We ran LAK on r2SCAN geometries on Zn2SnO4 (P4122):Ce_Zn 6.25%, 1.5×10²¹ cm⁻³ (r2SCAN cell dimensions of the dopant-free crystal, periodic neutral dopants on 4-coordinate sites with O ligands, local point group 2, spin-orbit effects excluded) (remark: not checked against measurements) and found that its mean energy of the minority-spin Ce f level in the conduction band (above the valence band edge) is 5.35 eV, its bottom of the minority-spin Ce f level in the conduction band (above the valence band edge) is 5.06 eV, its top of the minority-spin Ce f level in the conduction band (above the valence band edge) is 5.59 eV, its filling of the minority-spin Ce f level in the conduction band is 0.0 % and its share on Ce of the minority-spin Ce f level in the conduction band is 84 %.
We ran PBE0-D3(BJ) on r2SCAN+rVV10 geometries on the reaction Zn-O + HCl → Zn-Cl + H-O of one molecule with one Zn-O bond in amorphous ZnSnO3 (at one 2.01 Å bond picked for a low transition state, with the attacked Zn bonded to 4 O, and the leaving O to 2 Sn and 1 Zn at angles of 98° and 132° to the bond) (remark: a learned potential made the glass; the molecule falls apart with no barrier) and found that its calculated Eg(Γ) of the product cell is 3.07 eV.
When the reaction cyclo[C(CH2CH3)(O)CHCHCHCH]* + O* → cyclo[C(CH2CH3)(O)CHCCHCH]* + OH* on Ir(100) is calculated with optB88-vdW//rev-vdW-DF2 (remark: not checked against measurements), the ΔEr (each adsorbed species calculated separately) is 0.37 eV.
When defect complex V_O + 2 H near the heterointerface of an amorphous ZrO2 film on amorphous SiO2 (distance from interface 1 into the amorphous ZrO2: 1.2 Å) is calculated with HSE (remark: one site in one model; a metastable level; the passivant doesn't stay bonded at the defect; this method missed its lab check), the Fermi level above the amorphous ZrO2 VBM at which charge states +3 and +2 have equal formation energy is 1.98 eV.
We ran r2SCAN on r2SCAN+rVV10 geometries on a C atom (bonded to O and 2 C) of intact adsorbed hexafluoroacetylacetone (enol) on a-Si2N2O carrying 1.7 NH2, 3.4 OH and 3.4 NH groups per square nanometre (0.85 nm⁻² coverage) (remark: one small patch, and a learned potential made the glass; the surface is metastable, as it has a lower form; at best metastable, as a reacted form is lower) and found that its atoms-in-molecules (AIM) charge on C in the ground state is 0.53 e, its final-state partial charge on C from Bader analysis, including the charge of the core hole is -0.49 e and its number of electrons gained by the adsorbate on core-hole formation from Bader analysis, which overestimates the charge transfer is 0.18.
We ran RPBE//r2SCAN+rVV10 on the etch step (*O)SiF3 + F(g) → *O• + SiF4(g) (F• breaking the last Si-O back bond, from the Si side; once the site has reacted with 1 HF) on amorphous SiO2 with 4.1 F per nm² (at a site where one Si atom starts bonded to F at 1.56, F at 1.56, F at 1.57, O at 1.60 Å, 1.45 nm² cell) (remark: not checked against measurements; one patch of a glass that a learned potential made; one site of one small amorphous model; the surface is metastable, as it has a lower form) and found that its E_ads before reaction (negative = bound) is -0.16 eV, its energy of reaction between the separated reactants and the separated products is -1.21 eV, its reaction energy from the separated reactants to the adsorbed products, before desorption is -0.94 eV and its energy change on desorption of the gaseous product is -0.27 eV.
We ran PBEsol (partly with r2SCAN force constants) + T-matrix and Boltzmann transport on Mg at the Hf position in baddeleyite-type HfO2 (charge state +1, 1 unpaired electron, free-carrier scattering neglected, directionally averaged) (remark: the same calculation in r2SCAN missed its lab check on dopants that give free carriers; the defect's scattering is probably a little low; leaves out scattering by the defect's spin or reorientation; the host's anharmonic force constants fit less well than usual; rough, as a distortion around the defect is nearly unstable) and found that its critical defect density nc for a 10% loss of lattice thermal conductivity (LTC) at 300 K is 1.2e+19 per cm³ and its critical defect density nc for a 50% loss of lattice thermal conductivity (LTC) at 300 K is 1.9e+20 per cm³.
We ran optB88-vdW//rev-vdW-DF2 on the reaction HfNCl* + H* → HfN* + HCl* on Hf/N-terminated HfN(100) (remark: the same calculation in rev-vdW-DF2 missed its lab check; freeing the products takes more than this barrier; the path's real top is probably higher; only an estimate, as no saddle converged; a reactant or product has no intact minimum) and found that its Ea relative to separately adsorbed reactants is 3.03 eV.
When the etch step (*Ge)(*GeH)GeF2 → the surface without it + GeF2(g) (GeF2 leaving; once the site has reacted with 1 HF) on H-terminated Ge(110) (one H per surface Ge atom) (1.36 nm² surface cell) is calculated with rev-vdW-DF2//r2SCAN+rVV10 (remark: r2SCAN+rVV10 missed its lab check on desorption), the ΔE_rxn (to separated products) is 0.74 eV and the E_des of the gaseous product is 0.31 eV.
When perovskite BaTiO3 with 2 Sr for Ba and 2 Hf for Ti in 8 formula units (one quasi-random cell, stress-free, space group Cm, pseudocubic axes a ≤ b ≤ c) is calculated with GGA-PBEsol (remark: the same calculation in PBEsol on the r2SCAN+rVV10 structure missed its lab check), the clamped-ion permittivity ε∞,a is 5.55, the ε∞ along b is 5.55 and the cc component of the high-frequency dielectric tensor ε∞ is 5.26.
When an O atom (bonded to 3 In and 1 Zn; 3.11 Å from the defect) at an O vacancy with one H 4.0 Å away (charge -1; as H on metal; the missing O was bonded to 2 In and 2 Zn; the metals nearest to the vacant site are In at 1.3 Å, In at 1.7 Å, In at 2.8 Å, Zn at 3.8 Å and Ga at 3.8 Å) in amorphous oxide with a metal composition of In:Ga:Zn = 3:1:2 is calculated with r²SCAN (remark: not checked against measurements; a learned potential made the glass; metals trap two of the electrons, and in HSE06 such forms are almost never as stable as charge +1; without the cell's charged background, about 0.2 eV higher per unit of positive charge; with the core hole its sign may differ), the initial-state oxygen 1s core-electron binding energy minus its mean value in the film without defects is -0.21 eV and the initial-state O 1s core-level binding energy shift relative to the same atom in the defect-free structure is -0.14 eV.
When an O atom (bonded to 1 In and 2 Ga at 1.83 to 2.09 Å) (the 2nd highest in coupling of 3 such) in amorphous In-Ga-O with In:Ga = 1:2 (defect-free, melt-quenched sample 6) is calculated with LAK on r2SCAN geometries (remark: such values missed their lab check; a learned potential made the glass), the oxygen-17 quadrupolar coupling C_Q is 5.09 MHz.
We ran HSE06//r2SCAN+rVV10 on hydroxylated α-Al2O3(0001) (15.3 nm⁻² bridging OH) with 5.1 nm⁻² of the OH exchanged for Br (1.37 nm² surface cell) (remark: a rebuilt layer, which a real surface needn't reach) and found that its vacuum level offset between the modified and unmodified surfaces (modified minus unmodified), referenced to the bulk-like region of the slab is 2.84 eV.
When an In atom (with a share of the trapped electrons; neighbours O at 2.06, 2.11 and 2.13 Å; nearest metal Ga at 2.64 Å; 5.34 Å from the defect) at interstitial H (charge -1; as a hydroxyl; nearest metals In at 2.5 Å, In at 2.7 Å, In at 2.7 Å, In at 2.7 Å and In at 2.8 Å) in amorphous In-Ga oxide (In:Ga = 2:1) is calculated with r2SCAN ΔSCF (remark: not checked against measurements; a learned potential made the glass; metals trap two of the electrons, and in HSE06 such forms are almost never as stable as charge +1; includes a lasting rearrangement of the glass; without the cell's charged background, about 0.2 eV higher per unit of positive charge), the In 3d core-level shift (CLS) from the mean In binding energy in the pristine film is 0.03 eV.
We ran HSE on Ca at the Ga position in β-Ga2O3 (charge 0, spin 1/2, on the Ga site with 6 O at a mean 2.00 Å, about C1 symmetry, nucleus: Ca with 6 O at 2.14 to 2.32 Å, part of the defect, 2.32 Å from the atom with the most spin) (remark: the isotropic part lacks core polarization) and found that its smallest principal ⁴³Ca hyperfine interaction constant by absolute value is 1.34 MHz, its ⁴³Ca principal hyperfine constant A2 (middle in magnitude) is 2.64 MHz and its largest principal ⁴³Ca hyperfine interaction constant by absolute value is 2.73 MHz.
We ran r2SCAN with a full core hole on an O atom (of a hydroxyl; neighbours In at 2.23 Å (which has 6 O), In at 2.26 Å (5 O), In at 2.28 Å (5 O); H at 0.984 Å; 0.98 Å from the defect) at interstitial H (charge +1; as a hydroxyl; nearest metals In at 2.4 Å, In at 2.6 Å, Zn at 2.8 Å, In at 2.8 Å and In at 2.8 Å) in amorphous In-Zn-O with In:Zn = 5:1 (broadening width 1 eV, energies corrected to reproduce the experimental peak in ZnO) (remark: not checked against measurements; a learned potential made the glass) and found that its O K-edge σ_abs at peak 1 of 2 is 1.35 Mb and its σ_peak (O K-edge, 2nd of 2 peaks) is 0.90 Mb.
When zb-AlN with 8.33% P on the anion sublattice (Al48P4N44 cell at its equilibrium lattice parameters) is calculated with r2SCAN+rVV10, the V/N_cation is 22.04 Å3.
When Ag at the vanadium position in V2AlC (P63/mmc) is calculated with optB86b-vdW on r2SCAN geometries (remark: not checked against measurements), the solution energy of Ag relative to bulk Ag and bulk V is 3.49 eV.
We ran r²SCAN on an O atom (bonded to 1 Ga and 3 Zn; 3.15 Å from the defect) at an O vacancy with one H 2.5 Å away (charge -1; as H on metal; the missing O was bonded to 1 Ga and 3 Zn; the metals nearest to the vacant site are Ga at 1.6 Å, Zn at 1.6 Å, Zn at 1.7 Å, Zn at 2.5 Å and Ga at 3.2 Å) in amorphous Ga-Zn oxide (Ga:Zn = 1:5) (remark: such values missed their lab check; a learned potential made the glass; metals trap two of the electrons, and in HSE06 such forms are almost never as stable as charge +1) and found that its oxygen-17 quadrupolar coupling C_Q is 3.63 MHz and its ηQ is 0.83.
When the [Ru(C2H8N2)(OH)(H2O)3]⁺ cation in water (octahedral, singlet, ligand bound by 2 amine N; ligand, in any protonation state: ethylenediamine) is calculated with B3LYP-D4/C-PCM with no outer waters, the oxygen–hydrogen bond length for the most positive hydrogen is 0.970 Å, the ZPE is 532.5 kJ/mol and the CN of Ru is 6.
When InSb (F-43m) with Sc on 3.12% of the In sites (4.5×10²⁰ cm⁻³) (periodic array of neutral dopants, at the undoped r2SCAN+rVV10 lattice, no spin-orbit coupling) is calculated with HSE06 on r2SCAN geometries (remark: not checked against measurements), the shift of the valence band maximum on doping, referenced to the host atomic cores is -0.074 eV, the valence-band-edge spectral weight after doping is 95 %, the proportion of the VBM wavefunction residing on Sc is 2.8 %, the conduction-band shift ΔEc relative to the undoped crystal, aligned at the host cores is 0.088 eV, the spectral weight retained by the conduction band edge is 94 % and the proportion of the CBM wavefunction residing on Sc is 0.3 %.
When initially bare ZrO2(-111) (monoclinic phase) + 10.5 HBr/nm² adsorbed (1.33 nm² surface cell) is calculated with RPBE//r2SCAN+rVV10 (remark: a rebuilt layer, which a real surface needn't reach), the vacuum level offset between the modified and unmodified surfaces (modified minus unmodified), referenced to the bulk-like region of the slab is 0.67 eV.
When the reaction Mo(N(CH3)2)4* → Mo(CH3NCH2)(N(CH3)2)3* + H* on Mo/Si-terminated tetragonal MoSi2(110) is calculated with optB88-vdW//rev-vdW-DF2 (remark: this method puts whole depositions too far uphill), the ΔEr (each adsorbed species calculated separately) is -0.02 eV.
We ran HSE06-D3(BJ)//r2SCAN+rVV10 on the etch step (*As)2(*AsCl)GaCl → the surface without it + GaCl(g) (GaCl leaving; once the site has reacted with 1 Cl2) on bare GaAs(110) (1.35 nm² cell) (remark: a structure isn't fully relaxed; it's only for a move to another site; its electronic state is in doubt; its k-points omit Γ, so the gap may be too wide; the saddle may be that of another motion) and found that its calculated energy gap Eg of the thin slab with its surface states at the transition state is 0.41 eV.